AlIn₄P₂Sb₃ in Cm | SevenNet-l3i5 (machine-learned potential) | bulk modulus K: 47 GPa
GaAl₅S₆ in Cm | PET-OMAD-S+D3(BJ) (machine-learned potential) | bulk modulus K: 33 GPa
Ti5AlSb2 in I4/mcm | PBEsol | bulk modulus K: 127 GPa
IrZrP in P-62m | PET-MAD-S 1.6 (machine-learned potential) | bulk modulus K: 195 GPa
Ni6InPdSn3Sb in Pmm2 | r2SCAN | bulk modulus K: 131 GPa
Ni₃Co₃Cr₂ in Fmmm | MEAM (force field) | bulk modulus K: 208 GPa
InSbTe₂ in R3m | PBEsol | bulk modulus K: 34 GPa
Ni₂FeMn in Pmmm | MEAM (force field) (remark: not the ground state) | bulk modulus K: 173 GPa